Relaxed structures from a DFT study of these cases:
- a 2-atom Sn cluster on Ru(0001), with a full layer of H in fcc hollows
- a single Sn adatom on Ru(0001), with a full layer of H in fcc hollows
- a 3-atom Sn cluster on Ru(0001), with a full layer of H in fcc hollows
- a 4-atom Sn cluster on Ru(0001), with a full layer of H in fcc hollows
- a 5-atom Sn cluster on Ru(0001), with a full layer of H in fcc hollows
- a 6-atom Sn cluster on Ru(0001), with a full layer of H in fcc hollows

They can include metastable forms and reference structures, such as a clean host or a free molecule. Learned potentials proposed many of the starting structures, and made any amorphous part.

A slab (H16Ru64Sn2, net moment 1 μB), relaxed in r2SCAN+rVV10 with the first 32 atoms held:
82
Lattice="10.788 0 0 -5.394 9.3427 0 0 0 25.9" pbc="T T F"
Ru -0.002 1.559 2
Ru 2.695 1.559 2
Ru 5.392 1.559 2
Ru 8.089 1.559 2
Ru -1.35 3.894 2
Ru 1.347 3.894 2
Ru 4.044 3.894 2
Ru 6.741 3.894 2
Ru -2.699 6.23 2
Ru -0.002 6.23 2
Ru 2.695 6.23 2
Ru 5.392 6.23 2
Ru -4.047 8.566 2
Ru -1.35 8.566 2
Ru 1.347 8.566 2
Ru 4.044 8.566 2
Ru 1.347 0.78 4.126
Ru 4.044 0.78 4.126
Ru 6.741 0.78 4.126
Ru 9.438 0.78 4.126
Ru -0.002 3.116 4.126
Ru 2.695 3.116 4.126
Ru 5.392 3.116 4.126
Ru 8.089 3.116 4.126
Ru -1.35 5.452 4.126
Ru 1.347 5.452 4.126
Ru 4.044 5.452 4.126
Ru 6.741 5.452 4.126
Ru -2.699 7.787 4.126
Ru -0.002 7.787 4.126
Ru 2.695 7.787 4.126
Ru 5.392 7.787 4.126
Ru 0.002 1.558 6.232
Ru 2.692 1.558 6.232
Ru 5.393 1.559 6.216
Ru 8.089 1.559 6.216
Ru -1.347 3.897 6.233
Ru 1.347 3.892 6.233
Ru 4.04 3.897 6.233
Ru 6.741 3.894 6.216
Ru -2.697 6.233 6.232
Ru -0.004 6.231 6.233
Ru 2.697 6.231 6.233
Ru 5.391 6.233 6.232
Ru -4.047 8.566 6.225
Ru -1.352 8.563 6.232
Ru 1.347 8.562 6.233
Ru 4.046 8.563 6.232
Ru 4.083 0.803 8.323
Ru 6.741 0.784 8.333
Ru 9.399 0.803 8.323
Ru -0.002 3.128 8.343
Ru 2.695 3.128 8.343
Ru 5.396 3.114 8.333
Ru 8.086 3.114 8.332
Ru -1.34 5.446 8.343
Ru 4.034 5.446 8.343
Ru 6.741 5.407 8.323
Ru 1.347 5.452 8.343
Ru 0.008 7.781 8.343
Ru 2.685 7.781 8.343
Ru 1.347 0.8 8.392
Ru -2.682 7.777 8.391
Ru 5.375 7.777 8.391
H 5.396 0.009 9.378
H 8.085 0.009 9.378
H 2.828 0.079 9.351
H 10.654 0.079 9.351
H 1.347 2.33 9.396
H 4.052 2.337 9.378
H 6.741 2.337 9.37
H 9.43 2.337 9.378
H -0.003 4.672 9.385
H 2.697 4.672 9.385
H 5.397 4.666 9.378
H 8.085 4.666 9.378
H 6.74 6.856 9.351
H -1.356 7.012 9.396
H 1.347 7.01 9.385
H 4.05 7.012 9.396
Sn -4.047 8.567 10.701
Sn -4.052 8.524 13.449

A slab (H16Ru64Sn2), relaxed in r2SCAN+rVV10 with the first 32 atoms held:
82
Lattice="10.788 0 0 -5.394 9.3427 0 0 0 25.9" pbc="T T F"
Ru -0.002 1.559 2
Ru 2.695 1.559 2
Ru 5.392 1.559 2
Ru 8.089 1.559 2
Ru -1.35 3.894 2
Ru 1.347 3.894 2
Ru 4.044 3.894 2
Ru 6.741 3.894 2
Ru -2.699 6.23 2
Ru -0.002 6.23 2
Ru 2.695 6.23 2
Ru 5.392 6.23 2
Ru -4.047 8.566 2
Ru -1.35 8.566 2
Ru 1.347 8.566 2
Ru 4.044 8.566 2
Ru 1.347 0.78 4.126
Ru 4.044 0.78 4.126
Ru 6.741 0.78 4.126
Ru 9.438 0.78 4.126
Ru -0.002 3.116 4.126
Ru 2.695 3.116 4.126
Ru 5.392 3.116 4.126
Ru 8.089 3.116 4.126
Ru -1.35 5.452 4.126
Ru 1.347 5.452 4.126
Ru 4.044 5.452 4.126
Ru 6.741 5.452 4.126
Ru -2.699 7.787 4.126
Ru -0.002 7.787 4.126
Ru 2.695 7.787 4.126
Ru 5.392 7.787 4.126
Ru 0.029 1.554 6.207
Ru 2.686 1.554 6.243
Ru 5.392 1.566 6.216
Ru 8.068 1.571 6.213
Ru -1.356 3.913 6.223
Ru 1.352 3.9 6.216
Ru 4.045 3.894 6.242
Ru 6.734 3.891 6.216
Ru -2.695 6.222 6.234
Ru 2.693 6.223 6.216
Ru 5.392 6.24 6.243
Ru 4.064 8.542 6.207
Ru -1.341 8.567 6.234
Ru 1.328 8.562 6.223
Ru -0.001 6.23 6.252
Ru -4.062 8.574 6.252
H 8.085 0.017 7.46
H 9.422 2.334 7.46
Ru 4.035 0.782 8.335
Ru 2.702 3.121 8.338
Ru 5.384 3.121 8.342
Ru 1.358 5.445 8.338
Ru 4.043 5.443 8.338
Ru -1.354 5.483 8.344
Ru 6.735 5.458 8.335
Ru -2.695 7.785 8.334
Ru -0.031 7.775 8.344
Ru 1.37 0.773 8.356
Ru 6.696 0.788 8.439
Ru 0.033 3.124 8.42
Ru 8.06 3.151 8.439
Ru 2.705 7.753 8.42
Ru 5.41 7.771 8.356
Ru 9.46 0.767 8.467
H 2.699 0.007 9.384
H 5.393 0.042 9.424
H 10.776 0.008 9.427
H 4.031 2.349 9.373
H 6.737 2.339 9.439
H 1.354 2.375 9.412
H 0.042 4.668 9.388
H 2.703 4.668 9.39
H 5.376 4.678 9.373
H 8.055 4.652 9.424
H -1.348 7.008 9.404
H 1.373 6.973 9.388
H 4.015 6.984 9.412
H 6.737 7.003 9.384
Sn -1.303 2.512 10.668
Sn 2.567 9.216 10.669

A slab (H16Ru64Sn2), relaxed in r2SCAN+rVV10 with the first 32 atoms held:
82
Lattice="10.788 0 0 -5.394 9.3427 0 0 0 25.9" pbc="T T F"
Ru -0.002 1.559 2
Ru 2.695 1.559 2
Ru 5.392 1.559 2
Ru 8.089 1.559 2
Ru -1.35 3.894 2
Ru 1.347 3.894 2
Ru 4.044 3.894 2
Ru 6.741 3.894 2
Ru -2.699 6.23 2
Ru -0.002 6.23 2
Ru 2.695 6.23 2
Ru 5.392 6.23 2
Ru -4.047 8.566 2
Ru -1.35 8.566 2
Ru 1.347 8.566 2
Ru 4.044 8.566 2
Ru 1.347 0.78 4.126
Ru 4.044 0.78 4.126
Ru 6.741 0.78 4.126
Ru 9.438 0.78 4.126
Ru -0.002 3.116 4.126
Ru 2.695 3.116 4.126
Ru 5.392 3.116 4.126
Ru 8.089 3.116 4.126
Ru -1.35 5.452 4.126
Ru 1.347 5.452 4.126
Ru 4.044 5.452 4.126
Ru 6.741 5.452 4.126
Ru -2.699 7.787 4.126
Ru -0.002 7.787 4.126
Ru 2.695 7.787 4.126
Ru 5.392 7.787 4.126
Ru 0.013 1.567 6.212
Ru 2.693 1.555 6.23
Ru 5.382 1.561 6.213
Ru 8.088 1.583 6.219
Ru -1.353 3.886 6.242
Ru 1.342 3.894 6.231
Ru 4.048 3.897 6.227
Ru 6.746 3.884 6.228
Ru -2.696 6.232 6.229
Ru 0.004 6.236 6.242
Ru 2.692 6.221 6.214
Ru 5.386 6.24 6.228
Ru -4.056 8.568 6.242
Ru -1.342 8.568 6.242
Ru 1.322 8.552 6.214
Ru 4.064 8.553 6.219
H 2.672 9.332 7.43
Ru 4.046 0.779 8.341
Ru 2.728 3.135 8.324
Ru 5.388 3.123 8.335
Ru 8.059 3.155 8.343
Ru 4.047 5.444 8.335
Ru -1.351 5.463 8.337
Ru 1.348 5.454 8.341
Ru 6.74 5.451 8.328
Ru 5.411 7.74 8.343
Ru -2.689 7.781 8.338
Ru 1.363 0.777 8.394
Ru 6.715 0.798 8.426
Ru 9.447 0.786 8.402
Ru 0.004 3.132 8.395
Ru -0.026 7.773 8.352
Ru 2.698 7.756 8.426
H 2.693 0.016 9.391
H 5.389 0.039 9.408
H 6.719 2.316 9.417
H -1.399 2.421 9.364
H 1.454 2.399 9.353
H 4.035 2.351 9.381
H 0.009 4.663 9.391
H 2.704 4.658 9.381
H 5.39 4.671 9.368
H 8.079 4.674 9.389
H -1.349 7.01 9.397
H 1.377 6.989 9.407
H 4.015 7.003 9.418
H 6.739 7 9.389
H 5.439 9.261 9.364
Sn 2.622 9.303 10.642
Sn 0.049 1.588 10.818

A slab (H16Ru64Sn2), relaxed in RPBE with the first 32 atoms held:
82
Lattice="10.788 0 0 -5.394 9.3427 0 0 0 25.9" pbc="T T F"
Ru -0.002 1.559 2
Ru 2.695 1.559 2
Ru 5.392 1.559 2
Ru 8.089 1.559 2
Ru -1.35 3.894 2
Ru 1.347 3.894 2
Ru 4.044 3.894 2
Ru 6.741 3.894 2
Ru -2.699 6.23 2
Ru -0.002 6.23 2
Ru 2.695 6.23 2
Ru 5.392 6.23 2
Ru -4.047 8.566 2
Ru -1.35 8.566 2
Ru 1.347 8.566 2
Ru 4.044 8.566 2
Ru 1.347 0.78 4.126
Ru 4.044 0.78 4.126
Ru 6.741 0.78 4.126
Ru 9.438 0.78 4.126
Ru -0.002 3.116 4.126
Ru 2.695 3.116 4.126
Ru 5.392 3.116 4.126
Ru 8.089 3.116 4.126
Ru -1.35 5.452 4.126
Ru 1.347 5.452 4.126
Ru 4.044 5.452 4.126
Ru 6.741 5.452 4.126
Ru -2.699 7.787 4.126
Ru -0.002 7.787 4.126
Ru 2.695 7.787 4.126
Ru 5.392 7.787 4.126
Ru 0.025 1.555 6.252
Ru 2.687 1.554 6.291
Ru 5.393 1.564 6.261
Ru 8.071 1.569 6.26
Ru -1.356 3.909 6.269
Ru 1.351 3.899 6.261
Ru 4.045 3.894 6.292
Ru 6.736 3.892 6.261
Ru -2.695 6.222 6.282
Ru -0.001 6.229 6.3
Ru 2.693 6.224 6.261
Ru 5.392 6.239 6.291
Ru 4.06 8.544 6.252
Ru -4.061 8.574 6.3
Ru -1.342 8.567 6.281
Ru 1.331 8.563 6.269
H 8.088 0.02 7.542
H 9.422 2.329 7.542
Ru 1.366 0.774 8.447
Ru 4.036 0.782 8.427
Ru 2.701 3.12 8.43
Ru 5.387 3.119 8.432
Ru 1.355 5.447 8.428
Ru 4.043 5.445 8.43
Ru -1.354 5.479 8.436
Ru 6.735 5.458 8.427
Ru -2.696 7.786 8.428
Ru -0.027 7.777 8.436
Ru 5.408 7.774 8.447
Ru 6.698 0.788 8.548
Ru 0.031 3.125 8.525
Ru 8.061 3.15 8.548
Ru 2.703 7.755 8.525
Ru 9.46 0.768 8.585
H 2.7 0.007 9.492
H 5.39 0.039 9.543
H 1.355 2.375 9.53
H 4.029 2.351 9.482
H 0.043 4.671 9.508
H 2.704 4.668 9.495
H 5.374 4.679 9.482
H 8.056 4.657 9.543
H -1.349 7.008 9.509
H 1.37 6.971 9.508
H 4.015 6.983 9.53
H 6.738 7.002 9.492
H 10.779 0.006 9.553
H 6.739 2.339 9.567
Sn -1.289 2.539 10.839
Sn 2.551 9.191 10.839

A slab (H16Ru64Sn2), relaxed in PBEsol with the first 32 atoms held:
82
Lattice="10.788 0 0 -5.394 9.3427 0 0 0 25.9" pbc="T T F"
Ru -0.002 1.559 2
Ru 2.695 1.559 2
Ru 5.392 1.559 2
Ru 8.089 1.559 2
Ru -1.35 3.894 2
Ru 1.347 3.894 2
Ru 4.044 3.894 2
Ru 6.741 3.894 2
Ru -2.699 6.23 2
Ru -0.002 6.23 2
Ru 2.695 6.23 2
Ru 5.392 6.23 2
Ru -4.047 8.566 2
Ru -1.35 8.566 2
Ru 1.347 8.566 2
Ru 4.044 8.566 2
Ru 1.347 0.78 4.126
Ru 4.044 0.78 4.126
Ru 6.741 0.78 4.126
Ru 9.438 0.78 4.126
Ru -0.002 3.116 4.126
Ru 2.695 3.116 4.126
Ru 5.392 3.116 4.126
Ru 8.089 3.116 4.126
Ru -1.35 5.452 4.126
Ru 1.347 5.452 4.126
Ru 4.044 5.452 4.126
Ru 6.741 5.452 4.126
Ru -2.699 7.787 4.126
Ru -0.002 7.787 4.126
Ru 2.695 7.787 4.126
Ru 5.392 7.787 4.126
Ru 0.03 1.553 6.202
Ru 2.687 1.554 6.233
Ru 5.391 1.565 6.21
Ru 8.068 1.571 6.207
Ru -1.355 3.914 6.217
Ru 1.352 3.9 6.211
Ru 4.045 3.894 6.233
Ru 6.734 3.892 6.21
Ru -2.694 6.222 6.227
Ru -0.001 6.23 6.242
Ru 2.693 6.222 6.211
Ru 5.393 6.239 6.233
Ru 4.064 8.541 6.202
Ru -4.061 8.574 6.241
Ru -1.341 8.566 6.227
Ru 1.327 8.56 6.217
H 8.084 0.013 7.44
H 9.425 2.336 7.44
Ru 1.369 0.772 8.345
Ru 4.036 0.782 8.324
Ru 2.702 3.12 8.325
Ru 5.385 3.12 8.329
Ru 1.356 5.447 8.327
Ru 4.044 5.444 8.325
Ru -1.353 5.48 8.336
Ru 6.735 5.457 8.324
Ru -2.695 7.785 8.322
Ru -0.028 7.775 8.336
Ru 5.41 7.772 8.345
Ru 6.694 0.791 8.416
Ru 9.464 0.765 8.439
Ru 0.036 3.126 8.399
Ru 8.056 3.151 8.416
Ru 2.705 7.75 8.4
H 2.702 0.004 9.37
H 5.389 0.031 9.41
H 10.78 0.005 9.415
H 4.033 2.347 9.36
H 6.738 2.339 9.43
H 1.357 2.367 9.4
H 0.036 4.67 9.381
H 2.703 4.669 9.372
H 5.378 4.677 9.36
H 8.062 4.661 9.41
H -1.353 7.01 9.389
H 1.368 6.977 9.381
H 4.023 6.985 9.4
H 6.742 7.002 9.37
Sn -1.306 2.507 10.64
Sn 2.57 9.222 10.64

A slab (H16Ru64Sn2, net moment 1.3 μB), relaxed in RPBE with the first 32 atoms held:
82
Lattice="10.788 0 0 -5.394 9.3427 0 0 0 25.9" pbc="T T F"
Ru -0.002 1.559 2
Ru 2.695 1.559 2
Ru 5.392 1.559 2
Ru 8.089 1.559 2
Ru -1.35 3.894 2
Ru 1.347 3.894 2
Ru 4.044 3.894 2
Ru 6.741 3.894 2
Ru -2.699 6.23 2
Ru -0.002 6.23 2
Ru 2.695 6.23 2
Ru 5.392 6.23 2
Ru -4.047 8.566 2
Ru -1.35 8.566 2
Ru 1.347 8.566 2
Ru 4.044 8.566 2
Ru 1.347 0.78 4.126
Ru 4.044 0.78 4.126
Ru 6.741 0.78 4.126
Ru 9.438 0.78 4.126
Ru -0.002 3.116 4.126
Ru 2.695 3.116 4.126
Ru 5.392 3.116 4.126
Ru 8.089 3.116 4.126
Ru -1.35 5.452 4.126
Ru 1.347 5.452 4.126
Ru 4.044 5.452 4.126
Ru 6.741 5.452 4.126
Ru -2.699 7.787 4.126
Ru -0.002 7.787 4.126
Ru 2.695 7.787 4.126
Ru 5.392 7.787 4.126
Ru 0.003 1.557 6.28
Ru 2.691 1.557 6.28
Ru 5.392 1.558 6.262
Ru 8.09 1.558 6.262
Ru -1.347 3.896 6.28
Ru 1.347 3.892 6.28
Ru 4.04 3.896 6.28
Ru 6.741 3.895 6.263
Ru -2.698 6.235 6.281
Ru -0.004 6.231 6.28
Ru 2.697 6.231 6.28
Ru 5.392 6.235 6.281
Ru -4.047 8.566 6.274
Ru -1.354 8.563 6.28
Ru 1.347 8.562 6.28
Ru 4.047 8.563 6.28
Ru 4.075 0.798 8.413
Ru 6.741 0.784 8.424
Ru 9.406 0.798 8.413
Ru -0.001 3.127 8.434
Ru 2.694 3.127 8.434
Ru 5.396 3.114 8.424
Ru 8.085 3.114 8.424
Ru -1.34 5.447 8.434
Ru 4.034 5.447 8.434
Ru 6.741 5.415 8.413
Ru 1.347 5.452 8.434
Ru 0.007 7.781 8.434
Ru 2.686 7.781 8.434
Ru 1.347 0.798 8.504
Ru -2.683 7.778 8.503
Ru 5.377 7.778 8.503
H 5.396 0.011 9.484
H 8.086 0.011 9.484
H 2.837 0.084 9.491
H 10.645 0.084 9.491
H 1.347 2.334 9.513
H 4.053 2.336 9.484
H 6.741 2.337 9.482
H 9.428 2.336 9.484
H -0.003 4.672 9.494
H 2.697 4.672 9.494
H 5.399 4.665 9.484
H 8.083 4.666 9.484
H 6.74 6.846 9.491
H -1.353 7.01 9.513
H 1.347 7.011 9.494
H 4.046 7.01 9.513
Sn -4.047 8.568 10.886
Sn -4.05 8.546 13.705

A slab (H16Ru64Sn2, net moment 1.2 μB), relaxed in PBEsol with the first 32 atoms held:
82
Lattice="10.788 0 0 -5.394 9.3427 0 0 0 25.9" pbc="T T F"
Ru -0.002 1.559 2
Ru 2.695 1.559 2
Ru 5.392 1.559 2
Ru 8.089 1.559 2
Ru -1.35 3.894 2
Ru 1.347 3.894 2
Ru 4.044 3.894 2
Ru 6.741 3.894 2
Ru -2.699 6.23 2
Ru -0.002 6.23 2
Ru 2.695 6.23 2
Ru 5.392 6.23 2
Ru -4.047 8.566 2
Ru -1.35 8.566 2
Ru 1.347 8.566 2
Ru 4.044 8.566 2
Ru 1.347 0.78 4.126
Ru 4.044 0.78 4.126
Ru 6.741 0.78 4.126
Ru 9.438 0.78 4.126
Ru -0.002 3.116 4.126
Ru 2.695 3.116 4.126
Ru 5.392 3.116 4.126
Ru 8.089 3.116 4.126
Ru -1.35 5.452 4.126
Ru 1.347 5.452 4.126
Ru 4.044 5.452 4.126
Ru 6.741 5.452 4.126
Ru -2.699 7.787 4.126
Ru -0.002 7.787 4.126
Ru 2.695 7.787 4.126
Ru 5.392 7.787 4.126
Ru 0.002 1.558 6.223
Ru 2.692 1.558 6.223
Ru 5.393 1.559 6.208
Ru 8.089 1.559 6.208
Ru -1.347 3.897 6.225
Ru 1.347 3.892 6.225
Ru 4.04 3.897 6.225
Ru 6.741 3.894 6.208
Ru -2.697 6.233 6.224
Ru -0.004 6.231 6.225
Ru 2.697 6.231 6.225
Ru 5.391 6.233 6.224
Ru -4.047 8.566 6.217
Ru -1.352 8.563 6.223
Ru 1.347 8.562 6.225
Ru 4.046 8.563 6.223
Ru 4.083 0.803 8.309
Ru 6.741 0.784 8.318
Ru 9.399 0.803 8.309
Ru -0.002 3.128 8.328
Ru 2.695 3.128 8.328
Ru 5.396 3.114 8.318
Ru 8.086 3.114 8.318
Ru -1.34 5.446 8.329
Ru 4.034 5.446 8.329
Ru 6.741 5.407 8.309
Ru 1.347 5.452 8.329
Ru 0.008 7.781 8.329
Ru 2.685 7.781 8.329
Ru 1.347 0.8 8.378
Ru -2.682 7.777 8.377
Ru 5.375 7.777 8.377
H 2.828 0.079 9.337
H 10.654 0.079 9.337
H 6.74 6.856 9.337
H 5.396 0.009 9.364
H 8.085 0.009 9.364
H 1.347 2.33 9.382
H 4.052 2.337 9.364
H 6.741 2.337 9.356
H 9.43 2.337 9.364
H -0.003 4.672 9.372
H 2.697 4.672 9.372
H 5.397 4.666 9.364
H 8.085 4.666 9.364
H -1.356 7.012 9.382
H 1.347 7.01 9.372
H 4.05 7.012 9.382
Sn -4.047 8.567 10.688
Sn -4.052 8.524 13.435

A slab (H16Ru64Sn3), relaxed in r2SCAN+rVV10 with the first 32 atoms held:
83
Lattice="10.788 0 0 -5.394 9.3427 0 0 0 25.9" pbc="T T F"
Ru -0.002 1.559 2
Ru 2.695 1.559 2
Ru 5.392 1.559 2
Ru 8.089 1.559 2
Ru -1.35 3.894 2
Ru 1.347 3.894 2
Ru 4.044 3.894 2
Ru 6.741 3.894 2
Ru -2.699 6.23 2
Ru -0.002 6.23 2
Ru 2.695 6.23 2
Ru 5.392 6.23 2
Ru -4.047 8.566 2
Ru -1.35 8.566 2
Ru 1.347 8.566 2
Ru 4.044 8.566 2
Ru 1.347 0.78 4.126
Ru 4.044 0.78 4.126
Ru 6.741 0.78 4.126
Ru 9.438 0.78 4.126
Ru -0.002 3.116 4.126
Ru 2.695 3.116 4.126
Ru 5.392 3.116 4.126
Ru 8.089 3.116 4.126
Ru -1.35 5.452 4.126
Ru 1.347 5.452 4.126
Ru 4.044 5.452 4.126
Ru 6.741 5.452 4.126
Ru -2.699 7.787 4.126
Ru -0.002 7.787 4.126
Ru 2.695 7.787 4.126
Ru 5.392 7.787 4.126
Ru 0.009 1.569 6.228
Ru 2.692 1.56 6.229
Ru 5.394 1.558 6.226
Ru 8.093 1.561 6.236
Ru -1.336 3.899 6.228
Ru 1.341 3.891 6.242
Ru 4.042 3.893 6.234
Ru 6.745 3.896 6.218
Ru -2.688 6.224 6.214
Ru -0.002 6.227 6.229
Ru 2.693 6.23 6.235
Ru 5.394 6.231 6.213
Ru -4.048 8.578 6.214
Ru -1.347 8.568 6.218
Ru 1.347 8.568 6.226
Ru 4.047 8.569 6.218
Ru 6.758 0.79 8.34
Ru 9.414 0.753 8.32
Ru 5.436 3.137 8.326
Ru 8.054 3.109 8.319
Ru 6.727 5.448 8.319
Ru 4.097 5.482 8.322
Ru -2.73 7.771 8.287
Ru 2.734 7.815 8.326
Ru 5.382 7.777 8.318
Ru 1.363 0.783 8.432
Ru 4.064 0.783 8.356
Ru 2.7 3.114 8.389
Ru -1.341 5.464 8.431
Ru 1.347 5.457 8.39
Ru 0.011 7.804 8.358
Ru 0.011 3.124 8.451
H 9.395 2.314 9.329
H 4.139 2.379 9.347
H 2.795 4.731 9.336
H -1.53 7.037 9.349
H 1.43 7.072 9.349
H 5.388 0 9.378
H 8.093 0.006 9.394
H 6.746 2.338 9.393
H -2.73 4.742 9.37
H 5.406 4.676 9.39
H -4.039 7.012 9.365
H 4.052 7.02 9.39
H -2.796 9.164 9.363
H -5.356 9.286 9.368
H 0.6 1.882 9.565
H -0.771 4.255 9.565
Sn 1.259 3.842 10.748
Sn 2.849 1.322 10.82
Sn -0.135 6.474 10.822

A slab (H16Ru64Sn3), relaxed in r2SCAN+rVV10 with the first 32 atoms held:
83
Lattice="10.788 0 0 -5.394 9.3427 0 0 0 25.9" pbc="T T F"
Ru -0.002 1.559 2
Ru 2.695 1.559 2
Ru 5.392 1.559 2
Ru 8.089 1.559 2
Ru -1.35 3.894 2
Ru 1.347 3.894 2
Ru 4.044 3.894 2
Ru 6.741 3.894 2
Ru -2.699 6.23 2
Ru -0.002 6.23 2
Ru 2.695 6.23 2
Ru 5.392 6.23 2
Ru -4.047 8.566 2
Ru -1.35 8.566 2
Ru 1.347 8.566 2
Ru 4.044 8.566 2
Ru 1.347 0.78 4.126
Ru 4.044 0.78 4.126
Ru 6.741 0.78 4.126
Ru 9.438 0.78 4.126
Ru -0.002 3.116 4.126
Ru 2.695 3.116 4.126
Ru 5.392 3.116 4.126
Ru 8.089 3.116 4.126
Ru -1.35 5.452 4.126
Ru 1.347 5.452 4.126
Ru 4.044 5.452 4.126
Ru 6.741 5.452 4.126
Ru -2.699 7.787 4.126
Ru -0.002 7.787 4.126
Ru 2.695 7.787 4.126
Ru 5.392 7.787 4.126
Ru -0.004 1.557 6.201
Ru 2.7 1.557 6.207
Ru 5.388 1.561 6.219
Ru 8.089 1.556 6.219
Ru -1.35 3.905 6.234
Ru 1.35 3.898 6.228
Ru 4.045 3.886 6.22
Ru 6.74 3.896 6.234
Ru -2.691 6.231 6.225
Ru -0.003 6.236 6.238
Ru 2.7 6.236 6.224
Ru 5.395 6.233 6.221
Ru -4.045 8.555 6.23
Ru -1.35 8.554 6.236
Ru 1.344 8.554 6.237
Ru 4.041 8.553 6.222
Ru 1.318 0.818 8.299
Ru 6.771 0.839 8.309
Ru 9.442 0.816 8.31
Ru -0.002 3.066 8.314
Ru 2.7 3.074 8.318
Ru 5.401 3.112 8.339
Ru 8.082 3.102 8.334
Ru 4.059 5.442 8.343
Ru 6.72 5.439 8.327
Ru 5.39 7.768 8.346
Ru 4.043 0.802 8.364
Ru -1.343 5.456 8.425
Ru 1.366 5.453 8.363
Ru -2.695 7.778 8.435
Ru -0.001 7.768 8.43
Ru 2.726 7.774 8.44
H 0.061 0.001 9.341
H 2.527 0.019 9.324
H 5.421 0.097 9.333
H 8.078 0.055 9.339
H -0.028 4.527 9.327
H 2.721 4.574 9.332
H -1.349 2.337 9.383
H 1.352 2.339 9.393
H 4.038 2.329 9.393
H 6.74 2.351 9.396
H 8.111 4.606 9.364
H 5.377 4.671 9.375
H 6.687 7.073 9.408
H -2.124 6.591 9.568
H 1.377 7.785 9.554
H 4.063 7.872 9.559
Sn 0.039 6.141 10.773
Sn 3.118 6.28 10.752
Sn -1.493 8.718 10.801

A slab (H16Ru64Sn3, net moment 0.7 μB), relaxed in r2SCAN+rVV10 with the first 32 atoms held:
83
Lattice="10.788 0 0 -5.394 9.3427 0 0 0 25.9" pbc="T T F"
Ru -0.002 1.559 2
Ru 2.695 1.559 2
Ru 5.392 1.559 2
Ru 8.089 1.559 2
Ru -1.35 3.894 2
Ru 1.347 3.894 2
Ru 4.044 3.894 2
Ru 6.741 3.894 2
Ru -2.699 6.23 2
Ru -0.002 6.23 2
Ru 2.695 6.23 2
Ru 5.392 6.23 2
Ru -4.047 8.566 2
Ru -1.35 8.566 2
Ru 1.347 8.566 2
Ru 4.044 8.566 2
Ru 1.347 0.78 4.126
Ru 4.044 0.78 4.126
Ru 6.741 0.78 4.126
Ru 9.438 0.78 4.126
Ru -0.002 3.116 4.126
Ru 2.695 3.116 4.126
Ru 5.392 3.116 4.126
Ru 8.089 3.116 4.126
Ru -1.35 5.452 4.126
Ru 1.347 5.452 4.126
Ru 4.044 5.452 4.126
Ru 6.741 5.452 4.126
Ru -2.699 7.787 4.126
Ru -0.002 7.787 4.126
Ru 2.695 7.787 4.126
Ru 5.392 7.787 4.126
Ru 0.001 1.546 6.229
Ru 2.695 1.548 6.248
Ru 5.39 1.546 6.229
Ru 8.089 1.547 6.24
Ru -1.348 3.895 6.209
Ru 1.347 3.894 6.226
Ru 4.043 3.894 6.225
Ru 6.739 3.895 6.209
Ru -2.699 6.232 6.23
Ru 0 6.227 6.231
Ru 2.695 6.23 6.234
Ru 5.39 6.227 6.231
Ru -4.042 8.574 6.229
Ru -1.356 8.574 6.229
Ru 1.35 8.565 6.222
Ru 4.04 8.565 6.222
Ru 6.761 0.763 8.349
Ru 9.418 0.763 8.349
Ru 8.089 3.139 8.318
Ru -0.01 3.152 8.316
Ru 2.695 3.175 8.324
Ru 5.4 3.152 8.316
Ru -1.351 5.394 8.32
Ru 1.356 5.442 8.342
Ru 4.035 5.442 8.342
Ru 6.741 5.394 8.32
Ru 2.695 7.784 8.341
Ru -2.699 7.795 8.365
Ru 0.012 7.783 8.355
Ru 5.378 7.783 8.355
Ru 1.332 0.77 8.461
Ru 4.059 0.77 8.461
H 6.829 2.336 9.341
H 9.35 2.335 9.341
H 1.377 2.382 9.338
H 4.014 2.382 9.338
H -1.372 6.885 9.312
H 6.762 6.885 9.312
H -0.006 4.676 9.392
H 2.695 4.683 9.405
H 5.397 4.676 9.392
H 8.089 4.666 9.399
H 1.343 7.006 9.372
H 4.048 7.007 9.372
H 2.695 9.329 9.425
H -0.034 0.946 9.529
H 5.424 0.944 9.53
H 2.695 0.77 9.584
Sn -4.358 8.591 10.683
Sn -1.041 8.59 10.684
Sn -2.7 8.455 13.023
